Calculated properties

wz-AlN:Zn,Sn with 4.17% Zn and 4.17% Sn as percentages of all cation sites, stress-free, one quasi-random Al44Zn2Sn2N48 cell, lowest unconstrained path found for polarization reversal in 48 formula units | LDA (remark: not checked against measurements) | transition-state energy for polarization switching, relative to the initial polar state: 92.7 meV per formula unit
ZrO2:Mg (Pca2₁, 6.25% cation-site substitution, 3.12% of O sites vacant for charge balance), (001) film at +2% biaxial strain, one quasi-random Zr30Mg2O62 cell, uniform polarization reversal with oxygen crossing the cation planes, through Pbcm | PBEsol (remark: not checked against measurements; includes an atom's hop to another site) | transition-state energy for polarization switching, relative to the initial polar state: 157.4 meV per formula unit | total energy change on polarization reversal with the dopant configuration frozen: 20.1 meV per formula unit | spontaneous polarization Ps (half the switched charge along c): 72.6 μC/cm2
polar orthorhombic (Pca21) Hf0.5Zr0.5O2 with Mg on 6.25% of the cation sites and compensating vacancies on 3.12% of the O sites, (111) film at +2% biaxial strain, one quasi-random Hf15Zr15Mg2O62 cell, uniform polarization reversal through the tetragonal structure | HSE06 on r²SCAN+rVV10 geometries (remark: not checked against measurements; the tetragonal structure is distorted) | transition-state energy for polarization switching, relative to the initial polar state: 19.0 meV per formula unit
polar orthorhombic (Pca21) Hf0.5Zr0.5O2 with Tm on 12.5% of the cation sites and compensating vacancies on 3.12% of the O sites, stress-free, one quasi-random Hf14Zr14Tm4O62 cell, uniform polarization reversal with the polar and spacer layers swapping roles | r²SCAN (remark: not checked against measurements) | transition-state energy for polarization switching, relative to the initial polar state: 38.4 meV per formula unit | total energy change on polarization reversal with the dopant configuration frozen: 36.5 meV per formula unit | spontaneous polarization Ps (half the switched charge along c): 39.3 μC/cm2